compound; space group; case; functional; remark; density of states within about 0.2 eV of the Fermi energy [states/eV per atom]
Pd₂Au₃AgIn₃; P6̄2m, #189; at 2.5 GPa; r2SCAN meta-GGA; doubtful; 0.303
La3B2C2As2; C2/m; -; DFT (PBEsol); -; 0.287